Computed values

[HISS] Sr2ZnWO6 (space group I4/m), Sc substituting for Sr, 1 in 6: calculated gap between filled and empty levels = 0.000 eV, net spin moment of the cell = 1 μB, largest spin moment on one atom = 0.240 μB
[DD-r²SCANH] trigonal In2Al2P3As (space group P3m1), silicon substituting for aluminum (next to 1 As and 3 P), substituted fraction x = 1/8: calculated gap between filled and empty levels = 0.000 eV
[DD-RSH-CAM] alpha-PbO2-type SnO2 (space group Pbcn), Ca substituting for Sn, 1 in 8: calculated gap between filled and empty levels = 3.363 eV, net spin moment of the cell = 2 μB, largest spin moment on one atom = 0.841 μB
[CAM-B3LYP] scheelite-type CaMoO4 (space group I41/a), copper substituting for calcium, substituted fraction x = 1/4: calculated gap between filled and empty levels = 6.484 eV, net spin moment of the cell = 1 μB, largest spin moment on one atom = 0.789 μB
[r2SCAN] monoclinic CdZn3S2Te2 (space group Cm), gallium substituting for zinc (site 6 of 6), substituted fraction x = 1/12 (remark: doubtful: the moment doesn't fit the electron count, so bands are partly filled on this k-mesh): calculated gap between filled and empty levels = 0.000 eV
[vdW-DF] monoclinic ordered Mg0.2Hg0.8Te (space group Cm): calculated gap between filled and empty levels = 0.069 eV
[MN15-L] trigonal TiSi7C8 (space group P3m1), nitrogen substituting for carbon (site 4 of 8), 4.17% N doping: calculated gap between filled and empty levels = 0.000 eV
[SOGGA] cubic TiRuFeGe (space group F-43m): calculated gap between filled and empty levels = 0.085 eV
[HSE06] monoclinic ordered Ge2.75Si0.25C (space group Pm), neutral germanium vacancy (site 5 of 11), supercell size: 48 atoms: calculated gap between filled and empty levels = 0.000 eV
[PBEsol] rhombohedral Ga4Al3N7 (space group R3m), carbon substituting for nitrogen (site 7 of 7), 4.76% C doping: calculated gap between filled and empty levels = 0.000 eV
[CAM-B3LYP] monoclinic CrPO4F (space group C2/c), nitrogen substituting for oxygen (site 1 of 2), substituted fraction x = 1/16: calculated gap between filled and empty levels = 4.838 eV, net spin moment of the cell = 7 μB, largest spin moment on one atom = 1.810 μB
[HSE06] tetragonal Pb2Sn2S3Se (space group P4mm), neutral antisite sulfur on the selenium sublattice, supercell size: 32 atoms: calculated gap between filled and empty levels = 0.762 eV